free-standing TiO2(110) thin film (rutile, P42/mnm, 4 cation layers), 2×1 supercell, 2 NH3 adsorbed on each surface per 38 Å² cell / LDA on r2SCAN+rVV10 geometries (remark: not checked against measurements) / surface formation energy (mean of both faces, relative to the crystal and free NH3 at 0 K) -0.16 J/m² / adsorption energy per NH3 relative to the bare film (negative if favorable) -1.107 eV
a free-standing (101) film of 2 cation layers cut from tetragonal (P42/nmc) Hf0.5Zr0.5O2, indexed on a 3.6 × 3.6 × 5.2 Å cell, Hf and Zr in alternate planes, bare / r2SCAN on r2SCAN+rVV10 geometries (remark: not checked against measurements) / surface formation energy (mean of both faces) 1.21 J/m² / energy with respect to the bulk monoclinic (P21/c) phase 967.8 meV per cation / parent-crystal ΔE vs. bulk monoclinic (P21/c) 114.1 meV per cation / magnitude of the vacuum potential step across the slab 0.04 eV
cubic MgO (110) slab model (rock salt, Fm-3m, 7 cation layers, no substrate), without adsorbed species / one-shot HSE06 on r2SCAN+rVV10 orbitals and geometries (remark: not checked against measurements) / surface formation energy (mean of both faces) 2.42 J/m² / energy relative to the bulk rock salt (Fm-3m) phase 533.8 meV per cation
a free-standing (010) film of 6 cation layers cut from monoclinic (P21/c) HfO2, with 1 × (O added as a peroxide) on each face per 26 Å² cell / HSE06 on r2SCAN+rVV10 geometries (remark: not checked against measurements) / surface formation energy (mean of both faces, relative to the crystal and free O2 at 0 K) 1.51 J/m² / energy above the monoclinic bulk (space group P21/c), with O2 referenced to the free molecule at 0 K 414.6 meV per cation / chemisorption energy per O from O2 as a peroxo species on the bare film (negative when favoured) 0.134 eV / magnitude of the vacuum potential step across the slab 0.00 eV / change in ionization potential relative to the bare film (from the bulk VBM, averaged over both surfaces) -0.08 eV
a free-standing (110) film of 4 cation layers cut from non-polar orthorhombic (Pbcn) ZrO2, indexed on a 5.0 × 5.6 × 5.2 Å cell, bare / HSE06 on r2SCAN+rVV10 geometries (remark: not checked against measurements; the Pbcn crystal isn't quite a minimum; it may have no barrier to the lower form; only metastable) / surface formation energy (mean of both faces) 1.43 J/m² / energy with respect to the bulk monoclinic (P21/c) phase 548.2 meV per cation / magnitude of the vacuum potential step across the slab 0.00 eV
Mo3Si [Pm-3n, No. 223], (100)-oriented surface, outer planes as cut: Mo2Si/Mo/Mo2Si/Mo at depths of 0.0/1.2/2.4/3.7 Å / RPBE//rev-vdW-DF2 (remark: not checked against measurements) / surface formation energy (at mid-range chemical potentials) 2.17 J/m²
AlCu [C2/m, No. 12], (111)-oriented surface, outer planes as cut: Al2/Cu2/Al2/Cu at depths of 0.0/0.4/0.7/1.5 Å, axes: 12.1 × 4.1 × 6.9 Å / rev-vdW-DF2 (remark: not checked against measurements) / surface formation energy (at mid-range chemical potentials) 1.49 J/m² / surface formation energy (Al-poor limit) 1.52 J/m² / surface formation energy (Al-rich limit) 1.45 J/m²
a free-standing (0001) film of 6 cation layers cut from layered hexagonal (P63/mmc) AlN, indexed on a 3.3 × 3.3 × 4.1 Å cell, bare / PBEsol on r2SCAN+rVV10 geometries (remark: not checked against measurements) / surface formation energy (mean of both faces) 0.96 J/m² / E − E_bulk(wurtzite, P63mc) 369.8 meV per cation / energy of the crystal that it was cut from relative to the bulk wurtzite (P63mc) phase 183.6 meV per cation / magnitude of the vacuum potential step across the slab 0.00 eV